First-principles data

formula & symmetry & system & functional & remark & result \\
\hline
α-Al₂O₃ & - & Al-site Ag (AgAl), charge +1, spin 1/2, about C1 symmetry, nucleus: O with 3 Al at 1.91 to 2.06 Å and 1 Ag at 2.00 Å, 2.0 Å from the atom with the most spin & DD-PBE0 on HSE06 geometries & - & ¹⁷O isotropic hyperfine coupling constant -13.1 MHz; axial component of the ¹⁷O hyperfine tensor, (A∥ − A_iso)/2 -7.33 MHz; CQ(¹⁷O) -7.13 MHz; N↑ − N↓ in the atom's Voronoi cell 0.036 electrons \\
HfO₂ & Pca2₁ & O-site N paired with H at an interstitial site (N_O–Hᵢ), charge +1, spin 1/2, on the O site with 3 Hf at a mean 2.10 Å, about C1 symmetry, nucleus: O with 3 Hf at 2.05 to 2.14 Å, 2.88 Å from the atom with the most spin & PBEsol on HSE06 geometries & this charge is never the stable one; the electron may be partly the host's own & ¹⁷O isotropic hyperfine coupling constant -2.23 MHz; axial component of the ¹⁷O hyperfine tensor, (A∥ − A_iso)/2 -5.61 MHz; CQ(¹⁷O) 1.03 MHz; N↑ − N↓ in the atom's Voronoi cell 0.036 electrons \\
monoclinic ZrO2 & P21/c & Pb on Zr's site, charge -1, spin 1/2, about C1 symmetry, nucleus: O with 2 Zr at 1.99 to 2.10 Å and 1 Pb at 2.17 Å, 2.17 Å from the atom with the most spin & PBEsol on HSE06 geometries & this charge is never the stable one & ¹⁷O isotropic hyperfine coupling constant -48.5 MHz; axial component of the ¹⁷O hyperfine tensor, (A∥ − A_iso)/2 -15.3 MHz; CQ(¹⁷O) -1.95 MHz; N↑ − N↓ in the atom's Voronoi cell 0.098 electrons \\
HfZrO₄ & Pc & Hf-site Ga paired with O-site N (GaHf–NO), polar orthorhombic phase, Hf and Zr in alternate (001) planes, charge -1, spin 1/2, on the O site with 2 Hf and 1 Zr at a mean 2.11 Å, about C1 symmetry, nucleus: O with 2 Hf at 2.03 to 2.16 Å and 1 Zr at 2.16 Å, 2.68 Å from the atom with the most spin & DD-PBE0 on HSE06 geometries & this charge is never the stable one & ¹⁷O isotropic hyperfine coupling constant -15.0 MHz; axial component of the ¹⁷O hyperfine tensor, (A∥ − A_iso)/2 -7.76 MHz; CQ(¹⁷O) 1.55 MHz; N↑ − N↓ in the atom's Voronoi cell 0.045 electrons \\
bixbyite In₂O₃ & - & O-site N paired with In-site Ti (NO–TiIn), charge +1, spin 1/2, on the In site with 6 O at a mean 2.19 Å, about C1 symmetry, nucleus: O with 4 In at 2.14 to 2.23 Å, 2.87 Å from the atom with the most spin & DFT-HSE06 & this charge is never the stable one & ¹⁷O isotropic hyperfine coupling constant -7.38 MHz; axial component of the ¹⁷O hyperfine tensor, (A∥ − A_iso)/2 -5.04 MHz; CQ(¹⁷O) 1.28 MHz; η 0.32; N↑ − N↓ in the atom's Voronoi cell 0.027 electrons; atomic s spin population ρs (PAW sphere) 0.001 electrons \\
β-Ga₂O₃ & C2/m & Ga-site K (KGa), charge +2, spin 2, on the Ga site with 4 O at a mean 1.84 Å, about C1 symmetry, nucleus: O with 2 Ga at 1.87 to 1.96 Å and 1 K at 2.36 Å, 3.69 Å from the atom with the most spin & DFT-HSE06 & a lower, rearranged state exists; the ground state is unsure & ¹⁷O isotropic hyperfine coupling constant -15.0 MHz; axial component of the ¹⁷O hyperfine tensor, (A∥ − A_iso)/2 -30.9 MHz; CQ(¹⁷O) -13.0 MHz; η 0.72; N↑ − N↓ in the atom's Voronoi cell 0.814 electrons; atomic s spin population ρs (PAW sphere) 0.013 electrons \\